First-principles data

We ran transition-state theory on r2SCAN+rVV10 (no better than guessing on published processes) on the initial uptake of MoCl5 after the inhibitor pyrrole (100 Pa; a full layer wherever it stays) on bare Mo(110) versus amorphous SiO2 with 4.1 OH per nm² (precursor at 10 Pa) (remark: this method missed its lab check on sticking probabilities; first steps on ideal surfaces, not a film's selectivity; one patch of a glass that a learned potential made; the slab has a lower form; this approach missed its lab check on selectivity; uptake on Mo(110) is rough; uptake on SiO2 is rough) and found that its log10(R_Mo(110)/R_SiO₂) for uptake at 250 °C is 1.0 and its log10(R_Mo(110)/R_SiO₂) for uptake at 400 °C is 0.8. When Y/Ta co-doped tetragonal ZrO₂ (P42/nmc) with 6.25% Y and 6.25% Ta on the cation sites (lattice-matched to the polar phase's (001) plane under 0% biaxial strain, own minimum-energy orientation, cation disorder from a single Zr₂₈Y₂Ta₂O₆₄ SQS) is calculated with r2SCAN+rVV10, the effective coordination number of yttrium is 7.6, the mean bond length at Y sites is 2.307 Å, the effective coordination number of zirconium is 6.4, the mean bond length at Zr sites is 2.145 Å, the effective coordination number of tantalum is 4.9 and the mean bond length at Ta sites is 1.960 Å. When near-interfacial H_i defect in an a-HfO₂/a-SiO₂ stack (within amorphous HfO₂, 5.5 Å off interface 2, attached to 1 O in charge state q = +2, to 3 Hf in charge state q = -1) is calculated with hybrid DFT (HSE06) (remark: one site in one model; the H stays a proton, with its electrons on the stack's own atoms; a charge may be bound only by the small cell; this method missed its lab check), the defect effective U parameter centered on charge state +1 is 5.48 eV. When a Ga dangling bond (backed by two As and one O) with Si in place of the Ga near the interface of Al2O3 on cation-terminated In0.5Ga0.5As(001) (0.4 Å into the In0.5Ga0.5As from interface 1, the upper cation-terminated (001) face of In0.5Ga0.5As against Al2O3) is calculated with HISS (remark: one site in one model; a metastable level in HSE06; a nearby site is lower; a lower state of another sort isn't counted; the same calculation in HSE06 missed its lab check), the E(-1/-2) − EV, with EV of In₀.₅Ga₀.₅As is 0.79 eV. We ran transition-state theory on r2SCAN+rVV10 on (cyclopentadienyl)tris(dimethylamido)hafnium adsorbed on a full inhibitor layer of trimethylamine (bound by NMe3 → C3H8N* + ½ H2; 3.4 per nm²), less one molecule per cell, on bare W(110) slab (1.48 nm² supercell, gas pressure 10 Pa) (remark: not checked against measurements; with estimated vibrations) and found that its log10 of the equilibrium site occupancy (fraction of sites) by the intact molecule at 250 °C, neglecting reactions is -5.8. When an O atom (neighbours Ga at 1.92 Å (which has 3 O), Zn at 2.01 Å (5 O), Zn at 2.07 Å (4 O), In at 2.26 Å (6 O); 3.02 Å from the defect) at an O vacancy holding one H (charge 0; as H on metal; the missing O was bonded to 1 In, 1 Ga and 1 Zn; nearest metals Zn at 1.8 Å, Ga at 1.8 Å, In at 2.5 Å, Ga at 3.1 Å and Zn at 3.2 Å) in amorphous In-Ga-Zn-O (In:Ga:Zn = 1:3:2) is calculated with HSE06 on r2SCAN geometries (remark: a learned potential made the glass; this form is never the stable one in HSE06), the integrated s spin density within the atom's PAW sphere is 0.007 electrons and the atomic p spin population (PAW sphere) is 0.050 electrons. When the reaction Si-H* + AlMe3 → Si-AlMe2* + CH4 (ligand exchange on a hydrogen-ended surface) on silicon (100)-(2×1) surface, dimer dangling bonds each saturated by one H (1.18 nm² slab cell) is calculated with transition-state theory on rev-vdW-DF2//r2SCAN+rVV10 (remark: not checked against measurements), the log10(k/s⁻¹) from the adsorbed state at 300 °C is 4.5 and the log10(k/s⁻¹) from the adsorbed state at 400 °C is 5.7. When the aluminum self-interstitial in Al₂Ti (Cmmm, orthorhombic) (with lattice parameters ordered a < b) is calculated with RPBE + defect scattering theory (remark: not checked against measurements; a host atom left its site as it relaxed; another form has nearly the same energy), the Tr(Δρ0)/(3c) (c → 0) is 16.9 μΩ cm per at.%. We ran harmonic transition-state theory on r2SCAN+rVV10//rev-vdW-DF2 on the reaction cyclo[CH2CH2CH2CHCHCH]* → chd* + H* on Si-terminated C49-TiSi2(021) (axes a < c < b) (chd: 1,3-cyclohexadiene) (remark: the same calculation in rev-vdW-DF2 missed its lab check on barriers; the surface itself rearranges) and found that its log10 k_fwd (s⁻¹) at 200 °C is 2.2, its log10 k_fwd (s⁻¹) at 300 °C is 4.3 and its log10 k_fwd (s⁻¹) at 400 °C is 5.9. When an In atom (bonded to 5 O at 2.03 to 2.30 Å) in low-density a-InGaZnO₄ (ρ = 4.75 g/cm³) (pristine structure from quench run 1) is calculated with HSE06 on r2SCAN geometries (remark: such values missed their lab check, which had only other elements; a learned potential made the glass), the ¹¹⁵In NMR quadrupolar coupling parameter C_Q is -334 MHz. We ran rev-vdW-DF2 on O in place of one N atom 4.8 Å below the N-terminated ε-TaN(10-11) surface and found that its O z-coordinate relative to the top atoms of the clean slab (positive towards vacuum) is -4.79 Å, its displacement Δr of O from its nominal lattice site is 0.01 Å, its O–Ta NN distance is 2.06 Å, its net charge on oxygen (Bader partitioning) is -1.31 e and its maximum displacement of the host atoms is 0.05 Å. We ran r2SCAN+rVV10 on one NO molecule in amorphous SiN:H network in which H makes up 20% of the atoms (Si₄₄N₆₂H₂₆ cell) (transition-state structure in one cell's limiting constriction, whose centre lies 1.28 Å from the nearest atom of the undistorted network, shortest contact 2.04 Å from guest O to host H) (remark: the glass is a bond-switching model; the search can miss sites where the gas takes an electron or reacts; for the intact gas, which may also react with the glass; the gas reacts beyond the saddle) and found that its total Bader charge of the molecule is -0.28 e, its proportion of the isolated molecule's spin that remains localised on it is 0.94, its guest molecule bond length is 1.199 Å, its max. atomic displ. (host atoms) is 1.35 Å and its host strain energy is 1.20 eV. When germanium at the gallium position next to an oxygen vacancy in β-Ga₂O₃ (charge +1, on the O site with 3 Ga at 1.84 to 1.94 Å and the Ga site with 4 O at 1.84 to 1.87 Å, atom: Ga with 3 O at 1.84 to 1.87 Å and 1 Ge at 2.58 Å, 1.7 Å from the defect) is calculated with r2SCAN ΔSCF (remark: such values missed their lab check, which had only other elements), the ΔEB(Ga 2p) relative to the same site in the perfect lattice is 0.40 eV, the Ga 2p core-level binding energy shift relative to the average over Ga sites in the perfect crystal is 0.44 eV, the initial-state contribution to the Ga 2p core-level shift relative to the same site in the perfect crystal is 0.83 eV and the screening contribution to the Ga 2p binding-energy shift with respect to the corresponding site in the pristine crystal is -0.43 eV. When a Ga atom (bonded to 5 O; 3.88 Å from the defect) at interstitial H (charge -1; as H on metal; nearest metals Zn at 1.8 Å, In at 1.8 Å, Ga at 2.5 Å, Ga at 3.1 Å and In at 3.2 Å) in amorphous In-Ga-Zn-O (In:Ga:Zn = 2:2:1) is calculated with LAK on r2SCAN geometries (remark: such values missed their lab check; a learned potential made the glass; usually not the lowest form at this charge), the ⁷¹Ga quadrupolar coupling constant C_Q is 16.1 MHz. When the elementary step cyclo[C(CH(CH₂)₂)CHCC(CH₃)(O)CHCH]* -> cyclo[C(CH(CH₂)₂)CCHC(CH₃)(O)CCH]* + H* on the Ru(101̄5) surface is calculated with r2SCAN+rVV10//rev-vdW-DF2 (remark: not checked against measurements), the energy of reaction with all species adsorbed separately is -0.02 eV. We ran transition-state theory with Eckart tunneling on PBE0-D3(BJ)//ωB97X-D3(BJ) on the gas-phase ligand exchange Si(CH3)3(N(CH3)2) + AlCl3 → SiCl(CH3)3 + Al(N(CH3)2)Cl2 (remark: not checked against measurements; overstated, as the saddle lies below the reactants; the pair may be trapped as a complex) and found that its log₁₀ of the rate coefficient in cm³ molecule⁻¹ s⁻¹ at 100 °C in the high-pressure limit is -14.8, its log₁₀ of the rate coefficient in cm³ molecule⁻¹ s⁻¹ at 200 °C in the high-pressure limit is -15.2, its log₁₀ of the rate coefficient in cm³ molecule⁻¹ s⁻¹ at 300 °C in the high-pressure limit is -15.4 and its log₁₀ of the rate coefficient in cm³ molecule⁻¹ s⁻¹ at 400 °C in the high-pressure limit is -15.5. We ran r2SCAN+rVV10 on the reaction [C5HF6O2]* + Mo(CO)6 → [C5HF6O2]Mo(CO)5* + CO at a full inhibitor layer of hexafluoroacetylacetone (enol) (bound by Hhfac → C5HO2F6* + ½ H2; 2.6 per nm²) on bare Mo(110) slab (lateral cell area: 1.54 nm²) (remark: an unconfirmed saddle) and found that its reacting Mo···O separation at the transition state is 2.83 Å and its reacting Mo···C separation at the transition state is 2.99 Å. We ran r2SCAN+rVV10//rev-vdW-DF2 on CH₃CH₂OH(ads) on Ir(111) (remark: the same calculation in rev-vdW-DF2 missed its lab check) and found that its adsorbate binding energy (negative = attractive) is -1.00 eV and its formation energy taking CH₄(g), H₂O(g) and H₂(g) as reference states is 0.84 eV. We ran optB88-vdW//rev-vdW-DF2 on NH₃-covered Al-terminated Al₃Ti(110) (simulation cell of 1.4 nm² in the surface plane) (remark: not checked against measurements; at best metastable in rev-vdW-DF2) and found that its mean energy of adsorption per adsorbed species at 5.7 nm⁻² (more negative = stronger binding, zero = unbound) is -0.51 eV. We ran a mean-field microkinetic model on optB88-vdW//rev-vdW-DF2 (worse than guessing on published processes) on thermal atomic layer deposition of CoAl from sequential pulses of cyclopentadienylcobalt dicarbonyl and Al(C₂H₅)₃ on the Al/Co-terminated CoAl(110) surface (doses: 10 Pa for 2 s then 100 Pa for 10 s, with 5 s purges) (remark: this model missed its lab check; the model has no sink for the precursor's carbon, so any that stays limits growth; no growth of CoAl, with solid C favoured; that may be false, as this functional puts deposition too far uphill) and found that its net per-cycle Al growth at 200 °C is 0.00 atoms/nm², its net per-cycle Co growth at 200 °C is 0.00 atoms/nm², its net per-cycle Al growth at 300 °C is 0.00 atoms/nm², its net per-cycle Co growth at 300 °C is 0.00 atoms/nm², its net per-cycle Al growth at 400 °C is 0.00 atoms/nm² and its net per-cycle Co growth at 400 °C is 0.00 atoms/nm². We ran ωB97M-V//ωB97X-D3(BJ) on gaseous SiMeI (name: iodo(methyl)silicon) and found that its lowest-energy spin multiplicity is 1. We ran r2SCAN+rVV10 on free-standing wz-AlN(101̄0) (bulk space group P6_3mc, thickness of 6 cation layers) (without adsorbed species) (remark: this method missed its lab check) and found that its relative change in interlayer spacing from the bulk value for cation layers 1 and 2 (layer 1 at the surface, mean of the two faces) is -2.7 %, its relative change in interlayer spacing from the bulk value for cation layers 2 and 3 (layer 1 at the surface, mean of the two faces) is -0.4 % and its relative change in interlayer spacing from the bulk value for cation layers 3 and 4 (layer 1 at the surface, mean of the two faces) is -0.1 %. We ran ωB97X-D3(BJ) on gaseous SiCl3I (name: trichloroiodosilane) and found that its zero point energy (ZPE) is 0.183 eV, its ω_min (harmonic) is 118 cm^-1 and its largest harmonic wavenumber is 625 cm^-1. We ran scalar-relativistic r2SCAN on an isolated pair of neutral P and Nb atoms (lowest electronic state found) and found that its splitting between the two lowest-energy electron configurations found (R = 1.8 Å) is 0.24 eV and its splitting between the two lowest-energy electron configurations found (R = 2 Å) is 0.27 eV. When the reaction O-SiH2(NEt2)* → O-SiH2(NHEt)* + CH2=CH2 (alkene elimination; following O-H* + SiH2(NEt2)2 → O-SiH2(NEt2)* + HNEt2; the grafted Si is bonded to one O of the surface) on amorphous SiO₂ surface bearing 4.1 OH groups per nm² (1.45 nm² slab cell) is calculated with transition-state theory on r2SCAN+rVV10 (remark: not checked against measurements; one patch of a glass that a learned potential made), the decadic logarithm of the kinetic constant for passing over the barrier, k in s⁻¹, at 100 °C is -11.7, the decadic logarithm of the kinetic constant for passing over the barrier, k in s⁻¹, at 200 °C is -6.5, the decadic logarithm of the kinetic constant for passing over the barrier, k in s⁻¹, at 300 °C is -3.0 and the decadic logarithm of the kinetic constant for passing over the barrier, k in s⁻¹, at 400 °C is -0.6. We ran harmonic transition-state theory on optB88-vdW//rev-vdW-DF2 on the reaction Cu(hfac)2* → Cu(hfac)* + hfac* on Cu(111) (hfac: hexafluoroacetylacetonate) (remark: the same calculation in rev-vdW-DF2 missed its lab check on barriers) and found that its log10 k_fwd (s⁻¹) at 200 °C is 11.6, its log10 k_fwd (s⁻¹) at 300 °C is 11.8, its log10 k_fwd (s⁻¹) at 400 °C is 11.9, its log10 of the reverse reaction rate per site in s⁻¹ at unit coverages and 300 °C is 12.9 and its log10 of the reactive uptake coefficient per gas-surface collision at T = 300 °C is 0.0. We ran PBEsol on r2SCAN+rVV10 geometries on a free-standing (100) film of 6 cation layers cut from polar orthorhombic (Pca21) ZrO2 (polar axis c, 1×2 cell, bare, doped with 2 Gd for Zr and 1 O vacancy per 51 Å² cell, dopants in the second cation layer) (remark: the same calculation in r2SCAN+rVV10 missed its lab check; the doped film is only metastable; the doped film is only metastable with the dopants in the middle) and found that its dopant segregation energy ΔE_seg from the slab centre (negative when favoured) is -0.141 eV per Gd. When an O atom (bonded to 2 Ga and 1 Zn; 3.46 Å from the defect) at interstitial H (charge +1; as a hydroxyl; nearest metals Zn at 2.4 Å, Zn at 2.6 Å, Zn at 2.6 Å, Zn at 3.0 Å and Ga at 3.0 Å) in amorphous Ga-Zn oxide (Ga:Zn = 1:5) is calculated with HSE06 on r2SCAN geometries (remark: such values missed their lab check; a learned potential made the glass), the ¹⁷O quadrupole coupling C_Q (eQV_zz/h) is 5.39 MHz. When the gas-phase reaction Al(Me-amd)(CH3)2 → Al(CH3NC(CH3)NCH2)(CH3)2 + H (Me-amd: N,N'-dimethylacetamidinate) is calculated with CCSD(T)//PBE0-D3(BJ) (remark: not checked against measurements), the ΔHr(T = 298 K) is 368.4 kJ/mol. We ran PBE0-D3(BJ)//ωB97X-D3(BJ) on the gas-phase dissociative ionization e⁻ + Hdmpd → CH3CCHC(CH2)CH3⁺ (rearranged) + CH3 + 2 e⁻ (parent molecule: 2,4-dimethyl-1,3-pentadiene) and found that its thermodynamic threshold energy at 0 K is 9.80 eV. When an O atom (bonded to 5 Hf at 2.10 to 2.71 Å; 4.4 Å from the defect's centre; 4.7 Å into the amorphous HfO2 from the interface) at an O vacancy (charge +2; 2.1 Å into the amorphous HfO2 from the interface) in a stack of a-HfO₂/1L-MoS₂ heterostructure is calculated with HSE06 on HSE06+D3(BJ) geometries (remark: one small model of the interface), the net charge on O from ground-state IAO population analysis is -0.84 e. We ran CCSD(T)//ωB97X-D3(BJ) on the gas-phase reaction e + SiClBrI → SiClBr + I⁺ + 2e (remark: not checked against measurements) and found that its thermodynamic threshold energy at 0 K is 11.58 eV.